Computed values

crystal & space group & method & shear modulus [GPa] & Young's modulus [GPa] & Poisson ratio & density [g/cm³] & hydrostatic bulk modulus [GPa] & universal anisotropy index \\
\hline
monoclinic NiPdGa$_2$ & #4 & r²SCAN & 60.1 & 160 & 0.33 & 9.32 & 155 & 0.06 \\
monoclinic Ni$_2$IrSn$_4$ & #12 & r²SCAN & 52.9 & 139 & 0.31 & 10 & 124 & 0.44 \\